Compound; Case; Theory; Remark; Result
hydroxylated m-HfO2 (001) facet with 7.6 bridging OH groups per nm²; ordered monolayer of the aminosilane C22H49NSi (O-H* + R-SiMe2(NMe2) → O-SiMe2R* + HNMe2, R = octadecyl), 2.53 molecules/nm², 2 per cell; rev-vdW-DF2; -; "number of gauche bonds in the tails 1 per cell; mean number of bonds to the surface 1 per molecule; mean bond length from the molecule's Si to the surface's O 1.69 Å"
gaseous Al(acac)2; name: bis(acetylacetonato)aluminium; G0W0@ωB97X-D3(BJ)//ωB97X-D3(BJ); not checked against measurements; "binding energy of occupied level 1 (counted from the highest, with levels of like energy grouped) 5.1 eV; binding energy of occupied level 2 (counted from the highest, with levels of like energy grouped) 8.2 eV; binding energy of occupied level 3 (counted from the highest, with levels of like energy grouped) 8.7 eV; binding energy of occupied level 4 (counted from the highest, with levels of like energy grouped) 9.9 eV; binding energy of occupied level 5 (counted from the highest, with levels of like energy grouped) 10.0 eV; binding energy of occupied level 6 (counted from the highest, with levels of like energy grouped) 10.1 eV"